Task: estimate the r²SCAN+rVV10 result for 1L CuInP2S6 (CuInP2S6 structure type) (biaxially strained by +1%, homogeneous polarization reversal with the lattice clamped) (remark: not checked against measurements).
Answer: switching barrier 263.99 meV per 10-atom cell